DFT results

formula & space group & case & functional & result & experiment \\
\hline
rhombohedral barium lanthanum tantalum oxide Ba$_2$LaTaO$_6$ & R-3 & point defect $\mathrm{Vac_{Ba}}^{×}$, supercell of 40 atoms & WC & total magnetic moment per cell 1.999 μB; largest local magnetic moment (spin contribution) 0.189 μB & - \\
Nb2AlC MAX phase & P63/mmc & - & DFT (r2SCAN) & lattice parameter along the a axis 3.103 Å; unit-cell edge length c 13.94 Å & a = 3.107, c = 13.888 Å (polycrystal, aluminium-poor samples) \\